Calculated properties

We ran hybrid DFT (HSE06) on V_In near the In0.5Ga0.5As/InP(001) interface, with the In0.5Ga0.5As pseudomorphic (2.2 Å into the In0.5Ga0.5As from interface 1, site bonded to 4 As) (remark: one site in one model; one charge is only metastable; the defect moves or rebonds away from this site; not converged with the cell's size; this method missed its lab check) and found that its vertical charge transition level above the In0.5Ga0.5As VBM (charge +1 → 0) is 1.14 eV, its E_relax after vertical transition (+1 → 0) is 0.41 eV, its vertical charge transition level above the In0.5Ga0.5As VBM (charge 0 → +1) is 0.32 eV, its E_relax after vertical transition (0 → +1) is 0.42 eV and its mass-weighted displacement ΔQ between charge states +1 and 0 is 5.7 amu^½ Å.

When near-surface diffusion of O deeper into Si/Ti-terminated Ti5Si3(0001) (4.2 at./nm² of adsorbed O (2 per simulation cell), surface-to-subsurface migration of the weakest-bound atom between its most stable sites, final depth up to 2.15 Å, others as surface spectators) is calculated with r2SCAN+rVV10 + harmonic transition-state theory on rescaled rev-vdW-DF2 geometries and vibrations (remark: not checked against measurements; the slab may have a lower magnetic state; the saddle leads to a state with another adatom moved), the common logarithm of the first-order rate constant (s⁻¹) at 200 °C is -1.0, the common logarithm of the first-order rate constant (s⁻¹) at 300 °C is 1.4 and the common logarithm of the first-order rate constant (s⁻¹) at 400 °C is 3.1.